{"formula": "CaZnVO4", "sg": "Imma", "xc": "DFT (r2SCAN)", "highest phonon frequency at q = 0 for the cell used in the calculation [cm^-1]": 735.2, "largest atomic spin magnetic moment [μ_B]": 0.784}
{"formula": "boron nitride (BN)", "sg": "F-43m", "xc": "DFT (LDA)", "highest phonon frequency at q = 0 for the cell used in the calculation [cm^-1]": 1169}
{"formula": "LuCo", "sg": "P21/m", "xc": "SevenNet-l3i5 (machine-learned potential)", "remark": "doubtful: it relaxed to a cell whose proportions differ from the given one's by over 8%", "highest phonon frequency at q = 0 for the cell used in the calculation [cm^-1]": 183.7}
{"formula": "Rb2CrF5", "sg": "P4/mmm", "case": "+3% biaxial strain in the (001) plane", "xc": "PET-OMat-S+D3(BJ) (machine-learned potential)", "highest phonon frequency at q = 0 for the cell used in the calculation [cm^-1]": 601.0, "strain energy per atom [meV per atom]": 4.417, "average of the two in-plane principal stresses (tension taken as positive) [GPa]": 1.149}
{"formula": "NiIn2", "sg": "Fm-3m", "xc": "DFT (r2SCAN)", "highest phonon frequency at q = 0 for the cell used in the calculation [cm^-1]": 197.6}
{"formula": "Al4TeS3", "sg": "Cm", "xc": "r2SCAN+D3(BJ)-ATM", "highest phonon frequency at q = 0 for the cell used in the calculation [cm^-1]": 480.3, "E_mix (ref. AlTe and AlS, both P-3m1) [meV per atom]": 45.94}
{"formula": "Ba2PbSiSe6", "sg": "C2", "xc": "PET-MAD-S 1.6 (machine-learned potential)", "highest phonon frequency at q = 0 for the cell used in the calculation [cm^-1]": 457.5}
{"formula": "Sn3Si2", "sg": "R3m", "xc": "DFT (PBEsol)", "highest phonon frequency at q = 0 for the cell used in the calculation [cm^-1]": 433.2}